Computed values

N2 Ti1 Zr1 in R-3m by r2SCAN → formation energy -1.9 eV per atom
Ba2 Hf1 Se6 Ti1 in P-3m1 by SevenNet-l3i5 (machine-learned potential) → formation energy -1.6 eV per atom